DFT results

Q: What does SevenNet-l3i5 (machine-learned potential) give for GaPtBa [P4/nmm]?
A: The bulk elastic modulus is 57 GPa.

Q: What does EAM (force field) give for Ag5CuAu2 [I4/mmm]?
A: The bulk elastic modulus is 128 GPa.

Task: estimate the PBEsol result for Pd2AuSi4 [R-3m].
Answer: bulk elastic modulus 144 GPa

Task: estimate the SOGGA result for Ag7Rh [Fm-3m].
Answer: bulk elastic modulus 141 GPa

Q: What does PBEsol give for HfU3N4 [Pm-3m]?
A: The bulk elastic modulus is 254 GPa.

Task: estimate the PBEsol result for IrNb2Si2 [P4/mbm].
Answer: bulk elastic modulus 222 GPa

Task: estimate the MACE-MPA-0 (machine-learned potential) result for Ni2Ru2Mo [Fmm2].
Answer: bulk elastic modulus 252 GPa

Q: What does MACE-MPA-0 (machine-learned potential) give for Nb2S3 [C2/m]?
A: The bulk elastic modulus is 61 GPa.

Q: What does optB88-vdW give for Ba3Sr2Pd [Immm]?
A: The bulk elastic modulus is 13 GPa.

Q: What does SevenNet-l3i5 (machine-learned potential) give for Cu4AgPtNi2 [Pmm2]?
A: The bulk elastic modulus is 150 GPa.

Task: estimate the SevenNet-l3i5 (machine-learned potential) result for In8Pt4Sr3Ba [Cm].
Answer: bulk elastic modulus 46 GPa

Q: What does HSE06 give for HfPt5Pb2 [I4/mmm]?
A: The bulk elastic modulus is 165 GPa.

Q: What does PBEsol give for PdRhSe3 [R-3]?
A: The bulk elastic modulus is 118 GPa.

Task: estimate the PBEsol result for NiPt2Fe [I-4m2].
Answer: bulk elastic modulus 242 GPa

Q: What does MACE-MPA-0 (machine-learned potential) give for Al5As3PSb [Cm]?
A: The bulk elastic modulus is 78 GPa.

Q: What does MACE-MPA-0 (machine-learned potential) give for Zn7S3Se4 [Imm2]?
A: The bulk elastic modulus is 61 GPa.

Task: estimate the MACE-MPA-0+D3(BJ) (machine-learned potential) result for Sc4Sb3AsO12 [R3m].
Answer: bulk elastic modulus 85 GPa

Task: estimate the PBEsol result for ZnAu3 [R-3m].
Answer: bulk elastic modulus 155 GPa

Q: What does PBEsol give for Ni5Fe4 [I4/mmm]?
A: The bulk elastic modulus is 211 GPa.

Q: What does PET-OMAD-S (machine-learned potential) give for PbCsI2Br [Cmc21]?
A: The bulk elastic modulus is 14 GPa.

Task: estimate the PBEsol result for AgPd2V [P4/mmm].
Answer: bulk elastic modulus 178 GPa

Q: What does r2SCAN give for Ag7AuGa2Sb [Cm]?
A: The bulk elastic modulus is 92 GPa.

Task: estimate the Stillinger-Weber (force field) result for Cd3Zn2SeTe4 [R3m].
Answer: bulk elastic modulus 49 GPa

Q: What does r2SCAN give for AlRuCa2O6 [Fm-3m] (remark: not the ground state)?
A: The bulk elastic modulus is 193 GPa.

Task: estimate the PBEsol result for Cu4As [I4/m].
Answer: bulk elastic modulus 143 GPa

Task: estimate the PET-MAD-S 1.6 (machine-learned potential) result for Sc4TaS2 [Cmcm].
Answer: bulk elastic modulus 82 GPa

Task: estimate the PBEsol result for MgKSbBr6 [P312].
Answer: bulk elastic modulus 13 GPa

Q: What does MACE-MPA-0 (machine-learned potential) give for Sc5SbSe5 [C2/m]?
A: The bulk elastic modulus is 58 GPa.

Q: What does r2SCAN give for Al3Ni2TaTiSi [Pmm2]?
A: The bulk elastic modulus is 157 GPa.

Task: estimate the Stillinger-Weber (force field) result for Zn3Se2S [I-4m2].
Answer: bulk elastic modulus 76 GPa

Task: estimate the PET-OMat-S (machine-learned potential) result for Bi2Pd4Ca3 [C2/m].
Answer: bulk elastic modulus 53 GPa

Q: What does PET-MAD-S 1.6+D3(BJ) (machine-learned potential) give for MgZn2Hg2Se2Te3 [P1]?
A: The bulk elastic modulus is 47 GPa.